Within rev-vdW-DF2, cyclo[CH2CH2CH2CHCH] adsorbed on Si/Ti-terminated Ti5Si3(0001) (remark: the program warned about an electronic state) is found to have a zero-point energy change on adsorption of -0.04 eV, a net Bader charge on the adsorbate of -0.88 e, a work function change on adsorption (one adsorbate per 1.44 nm²) of -0.36 eV and a highest harmonic wavenumber of the adsorbate of 2997 cm-1.
the gas-phase reaction MgEt2 + H2O → MgEt(OH) + C2H6 was studied in ωB97M-V//PBE0-D3(BJ) (remark: not checked against measurements; the reactants first form a complex; the barrier from the reactants' complex may be much higher), where its activation enthalpy at 298 K (one step, from separated reactants) equals -36.0 kJ/mol, its Gibbs energy of activation at 298 K and 1 bar (one step, from separated reactants) equals 6 kJ/mol, its Gibbs energy of activation at 500 K and 1 bar (one step, from separated reactants) equals 36 kJ/mol and its Gibbs energy of activation at 700 K and 1 bar (one step, from separated reactants) equals 66 kJ/mol.
Within PBEsol ΔSCF on r²SCAN+rVV10 geometries, an O atom (in HO2; bonded to O, and to Zn of the surface; accepting an H bond from O) of reacted H2O2 (split into HO2 (on Zn) and H (on O)) on bare a-InGaZnO4 (coverage = 0.86/nm2) (remark: not checked against measurements; one small patch, and a learned potential made the glass; other products may be lower; less sure, as electrons probably drifted into a level that the hole pulls down) is found to have a core-level O 1s binding-energy shift (relative to O bonded to H and O in gaseous H2O2) of -2.79 eV.
Within ωB97M-V//ωB97X-D3(BJ), the gas-phase dissociation Rh(EtCp)2 → Rh(EtCp) + EtCp (remark: not checked against measurements) is found to have a bond dissociation energy at 0 K of 3.78 eV.
The initial uptake of tetrakis(dimethylamido)hafnium after the inhibitor C6H6 (100 Pa; a full layer wherever it stays) on clean W(110) vs. a-Si3N4 bearing 4.3 NH2/nm² and 4.3 NH/nm² (precursor partial pressure 10 Pa) was studied in transition-state theory on rev-vdW-DF2//r²SCAN+rVV10 (no better than guessing on published processes) (remark: this method missed its lab check on sticking probabilities; first steps on ideal surfaces, not a film's selectivity; one patch of a glass that a learned potential made; the slab has a lower form; this approach missed its lab check on selectivity; uptake on W(110) is rough), where its log10 of the uptake rate on W(110) over that on Si3N4 (150 °C) equals -14.9, its log10 of the uptake rate on W(110) over that on Si3N4 (250 °C) equals -12.1 and its log10 of the uptake rate on W(110) over that on Si3N4 (350 °C) equals -10.1.
O vacancy with added F near the amorphous SiO2/amorphous InGaZnO4 interface (depth in a-InGaZnO4 = 1.2 Å, relative to interface 2) was studied in r2SCAN (remark: one site in one model; includes a wider rearrangement of the stack; a lower structure may be missing; not checked against measurements), where its binding energy (positive if bound) relative to a free F atom (Fermi level at the VBM of amorphous InGaZnO4) equals 4.22 eV and its binding energy (positive if bound) relative to a free F atom (Fermi level at mid-gap of amorphous InGaZnO4) equals 4.97 eV.
Within rev-vdW-DF2//r²SCAN+rVV10, an inhibitor layer of bis(dimethylamino)dimethylsilane (bound by SiMe2(NMe2)2 + H* → SiC4H12N* + C2H7N) on amorphous Ta2O5 surface bearing 4.7 OH groups per nm² (slab cell with a surface area of 1.27 nm²) (remark: r2SCAN+rVV10 missed its lab check on layers' densities and losses; one patch of a glass that a learned potential made; the slab has a lower form) is found to have a saturation coverage (until sites run out or further molecules gain over 1.0 eV less than the first) of 3.1 molecules per nm².
An O atom (neighbours Ga at 1.85 Å (which has 4 O), Zn at 1.94 Å (4 O), Zn at 2.09 Å (4 O), Zn at 2.14 Å (2 O); 2.93 Å from the defect) at an O vacancy (charge 0; the missing O was bonded to 1 Ga and 2 Zn; nearest metals Zn at 1.3 Å, Ga at 1.8 Å, Zn at 2.8 Å, Ga at 3.0 Å and Zn at 3.1 Å) in amorphous Ga-Zn-O with Ga:Zn = 2:1 was studied in LAK ΔSCF on r²SCAN geometries (remark: not checked against measurements; a learned potential made the glass; includes a lasting rearrangement of the glass), where its core-level O 1s binding-energy shift (relative to its element's mean in the defect-free film) equals -0.01 eV.
Within r2SCAN, the Si-site vacancy at the Sc/Si-terminated surface of the CrB-type ScSi(001) slab (unreconstructed surface) (remark: this method missed its lab check on pure metals' adatoms; may include the magnetism of the slab's underside; uses lower magnetic states in which it wasn't relaxed) is found to have a migration barrier (along [100]) of 1.47 eV, an activation energy of diffusion, formation plus migration (along [100], stoichiometric crystal at 300 °C) of 2.23 eV, a migration barrier (across [100]) of 2.16 eV and an activation energy of diffusion, formation plus migration (across [100], stoichiometric crystal at 300 °C) of 2.93 eV.
Within PBEsol, perovskite BaTiO3 ((111) film clamped to the lattice of SrRuO3, space group R3m) (remark: not checked against measurements) is found to have a lowest zone-center optical phonon (20-atom cell, no LO-TO splitting) of 105 cm-1 and a highest zone-center optical phonon (20-atom cell, no LO-TO splitting) of 791 cm-1.
Within r2SCAN, polar orthorhombic (Pca21) HfO2 ((001) film at -1% biaxial strain, uniform polarization reversal through the tetragonal structure) (remark: not checked against measurements) is found to have a switching barrier of 88.6 meV per formula unit and a spontaneous polarization (half the charge switched along c) of 55.4 μC/cm².
Within r2SCAN, Ti_Si at the (112)[1-10] symmetric tilt grain boundary in C11b WSi2 (one segregated atom for every 0.82 nm² of boundary) (remark: not checked against measurements) is found to have a Rice-Wang change in the work of separation per solute atom (negative if embrittling) (solute at its most stable site on either fracture surface) of 0.35 eV, a change in the work of separation per area (solute at its most stable site on either fracture surface) of 0.07 J/m² and a free-surface segregation energy from a substitutional site in bulk WSi2 (negative if bound) (solute at its most stable site on either fracture surface) of -1.09 eV.
c-[C(C(CH3)2)CHCHC(CH2)CHCH]* + O* → c-[C(C(CH2)(CH3))CHCHC(CH2)CHCH]* + OH* on Ru(0001) was studied in rev-vdW-DF2 (remark: the barrier may be too low, as DFT didn't follow the whole path), where its C-H distance in the transition state (breaking bond) equals 1.47 Å, its H-O distance in the transition state (forming bond) equals 1.14 Å, its magnitude of the transition state's imaginary frequency (rigid slab) equals 893 cm-1, its net Bader charge on the adsorbate in the transition state equals -1.06 e and its zero-point correction to the forward barrier equals -0.07 eV.
the reaction BHCl2* → BHCl* + Cl* on Mo(110) was studied in rev-vdW-DF2, where its Cl-B distance in the transition state (breaking bond) equals 2.17 Å, its magnitude of the transition state's imaginary frequency (rigid slab) equals 157 cm-1, its net Bader charge on the adsorbate in the transition state equals -0.95 e and its zero-point correction to the forward barrier equals -0.03 eV.
The reaction OH* + BuNH2 → C4H10N* + H2O (BuNH2 = butylamine) on amorphous SiO2 surface bearing 4.1 OH groups per nm² (1.45 nm² surface unit cell, gas-phase pressure of 10 Pa) was studied in transition-state theory on ωB97M-V//r²SCAN+rVV10 (remark: r2SCAN+rVV10 missed its lab check on sticking probabilities; a lower path may exist; one patch of a glass that a learned potential made; the slab has a lower form), where its Arrhenius activation energy of the reaction from the adsorbed state (250 °C) equals 1.65 eV, its log10 of the rate constant of the reaction from the adsorbed state in s⁻¹ (250 °C) equals -3.5, its log10 of the reverse rate constant in s⁻¹ (250 °C) equals 8.3 and its log10 of the reaction probability per collision (250 °C) equals -10.5.
Within r²SCAN+rVV10, Cu on Sn's site in α-SnO (P4/nmm) is found to have a distance from the Cu atom to its nearest neighbour, O (charge 0) of 1.99 Å and a displacement of the Cu atom from the lattice site (charge 0) of 0.77 Å.
gaseous Sb(SiMe3) (name: (trimethylsilyl)antimony) was studied in ωB97M-V//ωB97X-D3(BJ) (remark: not checked against measurements), where its vertical ionization energy equals 7.88 eV, its adiabatic ionization energy (the cation is rearranged) equals 7.60 eV, its vertical electron affinity equals 1.35 eV, its adiabatic electron affinity equals 1.49 eV and its anion vertical detachment energy equals 1.59 eV.
Within PBE0-D3(BJ)//ωB97X-D3(BJ), the loss of CO from RhBr(CO)3 to give RhBr(CO)2 in the gas phase (remark: not checked against measurements) is found to have a bond dissociation energy at 0 K of 1.45 eV.
Within r²SCAN+rVV10, (cyclopentadienyl)tris(dimethylamido)hafnium adsorbed on clean Co(0001) (slab cell with a surface area of 0.84 nm²) (remark: crowded by its periodic images) is found to have a molecular adsorption energy (negative if bound) of -2.06 eV.
the gas-phase dissociative ionization e⁻ + AsH2(OiPr) → AsH2⁺ + OiPr + 2 e⁻ was studied in ωB97M-V//ωB97X-D3(BJ) (remark: not checked against measurements), where its thermochemical threshold energy at 0 K equals 12.13 eV.
Within optB88-vdW//rev-vdW-DF2, Al(CH3)3Cl* + Rh(PF3)2* → Rh(CH3)(PF3)2* + Al(CH3)2Cl* on RhAl(110) (Al/Rh termination) (remark: this method puts whole depositions too far uphill; a pose with a barely broken bond is lower) is found to have a reaction energy (each species adsorbed separately) of -0.11 eV.
An O atom (neighbours Ga at 1.87 Å (which has 4 O), Ga at 1.88 Å (4 O), Ga at 1.92 Å (4 O); 3.11 Å from the defect) at an O vacancy holding one H (charge +1; as H on metal; the missing O was bonded to 3 Ga; nearest metals Ga at 1.9 Å, Ga at 2.2 Å, Ga at 2.3 Å, Ga at 3.3 Å and Ga at 3.7 Å) in amorphous Ga2O3 (a-Ga2O3) was studied in r²SCAN ΔSCF (remark: not checked against measurements; a learned potential made the glass; without the cell's charged background, about 0.2 eV higher per unit of positive charge), where its core-level O 1s binding-energy shift (relative to its element's mean in the defect-free film) equals 0.76 eV.
A Ga atom (bonded to 4 O; 2.54 Å from the defect) at interstitial H (charge +1; as a hydroxyl; nearest metals Zn at 2.2 Å, Ga at 2.5 Å, In at 2.6 Å, In at 2.9 Å and In at 2.9 Å) in amorphous InGaZnO_x (In/Ga/Zn molar ratio 3/1/2) was studied in r2SCAN (remark: not checked against measurements; a learned potential made the glass; without the cell's charged background, about 0.2 eV higher per unit of positive charge; with the core hole its sign may differ), where its initial-state Ga 1s binding-energy shift (relative to its element's mean in the defect-free film) equals 0.10 eV and its initial-state Ga 1s binding-energy shift (relative to the same atom without the defect) equals 0.08 eV.
A C atom (bonded to H, N and C; one of 2 alike) of intact adsorbed pyridine on clean AlN(10-10) (coverage = 1.08/nm2) was studied in HSE06 ΔSCF on r²SCAN+rVV10 geometries (remark: its lab check passed, but had no case like this; less sure, as electrons probably drifted into a level that the hole pulls down), where its core-level C 1s binding energy (from the vacuum level of the adsorbate-free surface, calibrated to one measured line) equals 291.36 eV.
the gas-phase reaction Al(dmap)(CH3)2 → Al(CH3NCH2CH(CH3)O)(CH3)2 + CH3 (dmap: 1-dimethylamino-2-propoxide) was studied in r²SCAN+rVV10//PBE0-D3(BJ) (remark: not checked against measurements), where its reaction enthalpy at 298 K equals 283.8 kJ/mol.
Within r²SCAN+rVV10, h-BN-like bulk GaN (layers kept flat) with 33.3 cat.% Sc overall and alternating Sc-containing and Sc-free basal planes (Ga32Sc16N48 cell at its equilibrium lattice parameters) (remark: the same calculation in HSE06 missed its lab check) is found to have a computed band gap (counting any defect levels) of 1.26 eV.
The reaction O-TiCl3* + H2O → O-TiCl2(OH)* + HCl (co-reactant's ligand exchange; following O-H* + TiCl4 → O-TiCl3* + HCl; the grafted Ti is bonded to one O and one OH of the surface) on anatase TiO2(001) with a terminal hydroxyl coverage of 4.7 OH/nm² (lateral cell area of 1.28 nm²) was studied in transition-state theory on RPBE//r²SCAN+rVV10 (remark: r2SCAN+rVV10 missed its lab check on barriers; a higher saddle may lie on the way; the barrier may be largely the molecule's release from another site), where its log10 of the rate constant of crossing the barrier in s⁻¹ (from the adsorbed state, 300 °C) equals 8.5 and its log10 of the rate constant of crossing the barrier in s⁻¹ (from the adsorbed state, 400 °C) equals 9.1.
Within r²SCAN on r²SCAN+rVV10 geometries, an N atom (bonded to 3 F, and to Ni of the surface) of intact adsorbed NF3 on bare NiSi(010), in the setting Pnma, whose b is the shortest axis (coverage 0.89 per nm²) (remark: the thin slab distorts; the surface is metastable, as it has a lower form; at best metastable, as a reacted form is lower) is found to have a Bader charge of N (ground state) of 0.77 e, a Bader charge of N (with the core hole, counting its charge) of 0.34 e and an adsorbate's gain of Bader electrons with the core hole (which overstates the charge transfer) of 1.02.
Within r²SCAN-D4//ωB97X-D3(BJ), the gas-phase dissociative ionization e⁻ + InPhCl2 → InCl2 + Ph⁺ + 2 e⁻ (remark: not checked against measurements) is found to have a thermochemical threshold energy at 0 K of 11.04 eV.
Within HSE06, a B-on-S substitution in 3R-MoS2 (R3m, rhombohedral) (Wyckoff 3a site with 3 Mo neighbours, mean distance 2.40 Å, chemical potentials set to the elemental phases) (remark: not checked against measurements) is found to have a formation energy with Fermi level in mid gap of 3.26 eV, a most stable charge with Fermi level in mid gap of -1 e and a formation energy with Fermi level at valence band top (charge -1) of 3.93 eV.
Within PBE0-D3(BJ)//ωB97X-D3(BJ), the gas-phase dissociative electron attachment e⁻ + TiMeCl → TiCl⁻ + CH3 (remark: not checked against measurements) is found to have a thermochemical threshold energy at 0 K of 1.67 eV.
An In atom (neighbours O at 2.10, 2.14, 2.20 and 2.28 Å; H at 1.81 Å; nearest metal Zn at 2.92 Å; 1.81 Å from the defect) at interstitial H (charge -1; as H on metal; nearest metals In at 1.8 Å, Ga at 1.9 Å, In at 2.8 Å, In at 3.0 Å and In at 3.2 Å) in amorphous InGaZnO_x (In/Ga/Zn molar ratio 3/1/1) was studied in r2SCAN (remark: not checked against measurements; a learned potential made the glass; usually not the lowest form at this charge; without the cell's charged background, about 0.2 eV higher per unit of positive charge; with the core hole its sign may differ), where its initial-state In 1s binding-energy shift (relative to its element's mean in the defect-free film) equals 0.01 eV and its initial-state In 1s binding-energy shift (relative to the same atom without the defect) equals -0.17 eV.